Calculated properties

CaGa2As2O7 (space group R32) by r²SCAN -> static dielectric constant 9
DySI (space group Pmmn) by r2SCAN+rVV10 -> rms displacement along one axis at 0 K (Dy) 0.036 Å, rms displacement along one axis at 0 K (S) 0.051 Å, rms displacement along one axis at 0 K (I) 0.050 Å
NaLuP2S6 (space group P-1), at 300 K by r²SCAN -> frequency below which heat is carried (50%) 29 cm-1, frequency below which heat is carried (90%) 121 cm-1
cadmium iodide (CdI$_2$) (space group P$\bar{3}$m1), at 300 K by r2SCAN+rVV10 -> frequency below which heat is carried (50%) 30 cm-1, frequency below which heat is carried (90%) 63 cm-1
α-potassium gadolinium tungstate by HSE06 -> electronic permittivity 3.86, refractive index 1.96, birefringence 0.056, reflectance below the gap 0.106, electronic polarisability 18.8 Å³ per formula unit [lab value: refractive index = 2.02 (at 800 nm)]
Cu2CrTe4 (space group I-42m) by r2SCAN+rVV10 (remark: without LO-TO splitting) -> highest zone-center phonon frequency 282 cm⁻¹
CsSi(P$_2$O$_7$)F (space group P2$_1$) by r²SCAN -> largest longitudinal e 0.24 C/m², largest longitudinal d 7.4 pC/N, largest shear d 15.4 pC/N, size of hydrostatic d 4.4 pC/N, largest longitudinal g 144 mV m/N, largest thickness coupling k2 2.1 %
TlMnF$_4$ (space group C2/c) by r2SCAN+U -> energy above hull 0.0 meV/atom, density 6.14 g/cm³, formation energy with spin-orbit coupling -2.541 eV/atom